Compound & Symmetry & Method & Result \\
\hline
Pd8In2Ge & Immm & r2SCAN meta-GGA & average interband dielectric loss factor ε″ over the 800–2500 nm band 39 \\
Ca2YNpO6 & R3 & r2SCAN meta-GGA & conduction-band effective mass parallel to the ab plane 15 m_e; me*[001] 16 m_e \\